Calculated properties

ordered In0.5Al0.5S in Pnma, No. 62, Vac_Al⁰, 32-atom supercell, referenced to the pure elements / MS-PBEl (remark: doubtful: it includes the strain energy of another functional's geometry) / defect formation enthalpy ΔH_f: 1.79 eV
Sb2STe2 in P2/m, No. 10, 2D sheet, 1 layer thick / HSE06+D3 / mean nearest-neighbour (NN) spacing: 2.792 Å / thickness between the outermost atoms: 7.606 Å / lattice parameter along the a axis: 4.121 Å / lattice parameter b: 7.104 Å
MgLa3Al2 in P4/mmm, (110) surface, 10.6 Å film / rev-vdW-DF2 / workfunction: 3.12 eV
Ag2Pt3 in R-3m, No. 166 / optB88-vdW / density of states within about 0.4 eV of the Fermi energy: 0.817 states/eV per atom
TaHfTiSe6 in Cm, No. 8 / r2SCAN+D3(BJ)+SOC (remark: doubtful: it includes the strain energy of another functional's geometry) / formation energy per atom: -1.24 eV/atom
Y3NiCu2Al3 in P-62m, (10-10) surface, 12.0 Å film / r2SCAN meta-GGA / mean nearest-neighbour (NN) spacing: 2.656 Å / slab thickness between the outermost nuclei: 10.72 Å / shortest interatomic distance: 2.532 Å
LiCe2O3H in Immm, (100) surface, 8.6 Å film / GGA-PBEsol / slab thickness between the outermost nuclei: 7.816 Å / shortest interatomic distance: 1.722 Å
Pd11V in Cmmm, No. 65 / GGA-PBEsol (remark: without LO-TO splitting) / maximum zone-center phonon frequency (no LO-TO splitting): 235 1/cm
IrRu4 in R-3m, No. 166, Vac_Ir⁰, 35-atom host supercell / PBEsol+DMFT / largest lasting magnetic moment of any d shell in the paramagnetic regime: 0.163 μB / largest instantaneous d-shell magnetic moment: 1.605 μB
SrBa2Cl6 in P-62m, No. 189, S_Cl (12-fold site), 2.78% S doping / BLYP+D3 / calculated width of the largest electronic gap close to E_F: 3.259 eV / calculated energy gap between occupied and unoccupied states: 0.376 eV
cubic calcium fluoride (311), 4.9 Å thick / HSE06 hybrid DFT / E_vac − E_CBM: 1.10 eV
In4Sb4Se3S in Cm, No. 8 / TPSSh (remark: doubtful: it includes the strain energy of another functional's geometry) / ΔH_mix relative to InSbSe (Pm) and InSbS (Pm): -0.376 meV/atom
ZnGeO3 in Pnma, Mg substituting for Zn, 1 in 8 / PBE0 / calculated width of the largest electronic gap close to E_F: 4.876 eV / calculated energy gap between occupied and unoccupied states: 4.876 eV
ZnHg2O3 (100) in Cmc2_1, No. 36, 15.8 Å thick / EV93 / calculated E_g: 0.22 eV
SnY5Te4 in I4/m, No. 87, Vac_Y⁰ (next to 2 Sn and 4 Te), 30-atom host supercell / GGA-PBEsol / density of states within about 0.4 eV of the Fermi energy: 0.387 states/eV per atom
NiHfSc, (001) thin film, ca. 8 Å thick, in the ordered crystal's own setting, outermost Sc sites occupied by Lu / r2SCAN meta-GGA (remark: doubtful: the average over energy may be far from the value at the Fermi level itself, and can even change the other way) / density of states within about 0.2 eV of the Fermi energy: 1.024 states/eV per atom